First-principles data

We ran DFT-LDA on Sn2Si2CGe3 (Amm2) and found that its electronic density of states near the Fermi level (within about 0.2 eV) is 0.142 states/eV per atom, its shear modulus (VRH average) is 45.10 GPa, its modulus of elasticity (Hill average) is 113.9 GPa, its Poisson's ratio from the Hill-averaged bulk and shear moduli is 0.262, its empirical Vickers hardness estimate is 6.811 GPa and its longitudinal sound velocity vl (polycrystalline) is 5.141 km s⁻¹. We ran DFT-LDA on Pd₂AgGa (I4/mmm) and found that its electronic density of states near the Fermi level (within about 0.2 eV) is 0.255 states/eV per atom and its average electron speed at the Fermi level is 9.886 10⁵ m/s. When YAu₂Cd (Fm3̄m) is calculated with v2-sregTM, the electronic density of states near the Fermi level (within about 0.2 eV) is 0.522 states/eV per atom and the average electron speed at the Fermi level is 7.247 10⁵ m/s. When ZrAlGa2 (P4/mmm) (on the lattice of ZrZnGa2) is calculated with DFT-LDA, the electronic density of states near the Fermi level (within about 0.2 eV) is 0.446 states/eV per atom and the average electron speed at the Fermi level is 7.156 10⁵ m/s.